When barium titanium niobium oxide (Ba2TiNbO6) in Fm-3m, cubic (at 2 GPa) is calculated with MACE-MPA-0 (machine-learned potential), the V/N is 13.6 Å³ per atom.